Simulation summary

We ran r²SCAN on the (01-12) surface of NaAgGa2O4 (space group P-3m1) and found that its surface energy per unit area is 0.78 J/m2.